Calculated properties

Randomly distributed V vacancies in hexagonal vanadium disilicide (P6_222) (12.2 per 100 lattice sites, or 37% of the V sites) was studied in r2SCAN on PBEsol geometries, where its rough share of the projected density of states at the Fermi level (on V) equals 76 % and its rough share of the projected density of states at the Fermi level (on Si) equals 24 %.

Randomly distributed substitutional C on Si sites in cubic nickel disilicide (Fm-3m) (12.1 per 100 lattice sites, or 18% of the Si sites) was studied in r2SCAN on PBEsol geometries (remark: the lattice partly rebuilt itself on relaxing; a cell changed shape, which a film might not allow; not fully relaxed), where its rough share of the projected density of states at the Fermi level (on Ni) equals 68 %, its rough share of the projected density of states at the Fermi level (on Si) equals 24 % and its rough share of the projected density of states at the Fermi level (on C) equals 8 %.

Within r2SCAN on PBEsol geometries, randomly located oxygen interstitial defects (O_i) in cubic ruthenium monosilicide (Pm-3m) (6.1 per 100 lattice sites) is found to have a rough share of the projected density of states at the Fermi level (on Si) of 13 %, a rough share of the projected density of states at the Fermi level (on Ru) of 85 % and a rough share of the projected density of states at the Fermi level (on O) of 3 %.

Randomly distributed substitutional Ge on Si sites in tetragonal tungsten disilicide (I4/mmm) (5.8 per 100 lattice sites, or 9% of the Si sites) was studied in r2SCAN on PBEsol geometries, where its rough share of the projected density of states at the Fermi level (on W) equals 82 %, its rough share of the projected density of states at the Fermi level (on Si) equals 15 % and its rough share of the projected density of states at the Fermi level (on Ge) equals 2 %.